DFT results

SrRh₅As₂ [Immm]
functional: r2SCAN meta-GGA
degree of cancellation of the positive thermal expansivity contribution by negative-γ phonon modes at T = 300 K (r2SCAN meta-GGA): 0.00 %
fully quasi-harmonic mean linear thermal expansivity at T = 300 K computed with r2SCAN: 12.9 10⁻⁶/K
thermal stress coefficient on Si (CTE from r2SCAN): 2.26 MPa/K

Pr₁₂Ni₆Ge [Im3̄]
functional: anisotropic Eliashberg theory in PBEsol
superconducting transition temperature from anisotropic Eliashberg theory: 4.1 K

Tl3AlCl6 [Cmc21], (110) surface
functional: r²SCAN+rVV10
E_surf: 0.11 J/m2

Sr2ScGaO5 [Ima2]
functional: r2SCAN meta-GGA
calculated Kane energy EP of the lowest direct interband transition: 0.28 eV

barium metatantalate (BaTa₂O₆) [Pbam]
functional: r²SCANh
static εr: 40.7
experiment: BaTa2O6 (phase not stated): static permittivity = 22 (film)

Ba2P2Se6 [P21/c], (10-2) surface
functional: r2SCAN meta-GGA
E_surf: 0.27 J/m2

HfSiS [P4/nmm]
functional: Eliashberg theory (on r²SCAN's linear response, with PBEsol's spin-orbit correction)
Sommerfeld coefficient γ (r2SCAN, SOC-corrected where applicable): 0.90 mJ/(mol K²)
Tc (anisotropic Eliashberg, r2SCAN, any SOC correction included): 0.0 K
EPC constant λ: 0.12
Tc (isotropic Migdal–Eliashberg): 0.0 K
product λ⟨ω²⟩ of EPC constant and mean square phonon frequency in r2SCAN, with any SOC correction: 129 meV²
α²F-weighted log-average phonon energy from r2SCAN, including any correction for SOC: 26.8 meV

KCuTe [P6₃/mmc]
functional: HSE06, on the structure from r²SCAN
ε∞ (HSE06): 5.67

MgBeSn₂P₄ [I4̄], (001)-oriented surface
functional: r²SCAN+rVV10
remark: may be polar
E_surf: 1.09 J/m2

Ce₅Zr₃O₁₆ [C222]
functional: TASK
calculated TASK band gap indirectness (E_dir − Eg): 0.02 eV

HgCdSeS [R3m], temperature: 300, mass of: Hg, mass: 112.4
functional: Boltzmann equation in r²SCAN, with Hg's mass set to 112.4
average lattice thermal conductivity at 300 K (BTE, r2SCAN) with the atomic mass of one element changed: 1.29 W m-1 K-1
largest principal value of the r2SCAN BTE lattice thermal conductivity tensor at 300 K with the mass of one element artificially altered: 1.42 W m-1 K-1
κ_lat along the lowest-conductivity axis (T = 300 K, BTE, r²SCAN, mass of one atomic species changed): 1.03 W m-1 K-1
r2SCAN-BTE phonon thermal conductivity anisotropy factor (highest/lowest direction) at 300 K after changing the atomic mass of one element: 1.38
r2SCAN BTE isotope-pure κph at T = 300 K, averaged over directions, with one element assigned a different mass: 1.30 W m-1 K-1
mean relative phonon linewidth at 300 K (BTE, r2SCAN, one element's mass changed): 6.99 %

ScNb₂O₆ [P2₁/c]
functional: r²SCAN0
maximum local moment m_max: 0.41 μ_B
net magnetization: 0.11 T